Crystal, Case, Functional, Remark, Energy relative to the wurtzite phase [meV per formula unit]
zinc blende Ga0.75Sc0.25N with La on 12.5% of the cation sites, "stress-free, one quasi-random Ga30Sc12La6N48 cell", DFT-r2SCAN, not checked against measurements, 55.1
layered hexagonal (held flat) Al0.83Sc0.17N with compensating vacancies on 2.08% of the cation sites and compensating vacancies on 2.08% of the N sites, "no applied stress, one SQS realization with cell contents Al39Sc8N47", DFT (LDA), not checked against measurements, 74.1
"(Mg, Si)-codoped GaN in the rocksalt structure (4.17% and 4.17% of cation sites, respectively)", "no applied stress, one SQS realization with cell contents Ga44Mg2Si2N48", DFT (LDA), the same calculation in r2SCAN+rVV10 missed its lab check, 819.0
"layered hexagonal Ga0.75Sc0.25N doped with 2.08 cat% La, held flat", "no applied stress, one SQS realization with cell contents Ga35Sc12LaN48", DFT-r2SCAN, not checked against measurements, 280.8
zinc blende Ga0.75Sc0.25N doped with 4.17% Lu on the cation sites, "no applied stress, one SQS realization with cell contents Ga34Sc12Lu2N48", DFT (LDA), not checked against measurements, 56.5
"layered hexagonal Al0.83Sc0.17N doped with 16.7 cat% Gd, held flat", "no applied stress, one SQS realization with cell contents Al32Sc8Gd8N48", DFT-PBEsol, not checked against measurements, 134.0
"layered hexagonal phase of GaN with zirconium on 6.25% of the cation sites and a compensating cation-vacancy concentration of 2.08% of those sites, constrained to stay flat", "no applied stress, one SQS realization with cell contents Ga44Zr3N48", DFT (LDA), not checked against measurements, 374.2
"layered hexagonal phase of Al0.75Sc0.25N with silicon on 6.25% of the cation sites and a compensating cation-vacancy concentration of 2.08% of those sites, constrained to stay flat", "no applied stress, one SQS realization with cell contents Al32Sc12Si3N48", HSE06 on r2SCAN+rVV10 geometries, not checked against measurements, 134.9
zinc blende AlN doped with 8.33% Cr on the cation sites, "no applied stress, one SQS realization with cell contents Al44Cr4N48", DFT-r2SCAN, not checked against measurements, 34.9
zinc blende Ga0.75Sc0.25N doped with 8.33% B on the cation sites, "no applied stress, one SQS realization with cell contents Ga32Sc12B4N48", HSE06 on r2SCAN+rVV10 geometries, not checked against measurements, 55.7
zinc blende GaN co-doped with 8.33% Zn and 8.33% Si on the cation sites, "no applied stress, one SQS realization with cell contents Ga40Zn4Si4N48", DFT-r2SCAN, not checked against measurements, -13.5
"GaN, layered hexagonal, buckling suppressed by constraint, cation-site dopants Zn (16.7%) and Hf (16.7%)", "no applied stress, one SQS realization with cell contents Ga32Zn8Hf8N48", DFT-r2SCAN, not checked against measurements, 290.1